First-principles data

At the r2SCAN+rVV10 level, a shorted capacitor of wurtzite AlN (0001) between Pt(111) electrodes (8 cation planes thick, fcc Pt strained to fit the film, abrupt single-domain model, with 1 N removed and 1 O added for each outermost cation at its top interface, polarized toward the top interface, planes counted from the interface that the polarization points away from) (remark: not checked against measurements; an electrode reconstructed) shows an average atoms-in-molecules (AIM) charge per cation in cation layer 7 of 2.41 e and an average atoms-in-molecules (AIM) charge per cation in cation layer 8 of 2.29 e.
According to r2SCAN+rVV10, a shorted capacitor of wurtzite Al0.67Sc0.33N (0001) between W(110) electrodes (8 cation planes thick, ordered alloy with zigzag chains of the rarer cation, bcc W strained to fit the film, abrupt single-domain model, with 1/3 N added for each outermost cation at its top interface, polarized toward the top interface, planes counted from the interface that the polarization points away from) (remark: not checked against measurements) has an average atoms-in-molecules (AIM) charge per cation in cation layer 7 of 2.22 e and an average atoms-in-molecules (AIM) charge per cation in cation layer 8 of 2.14 e.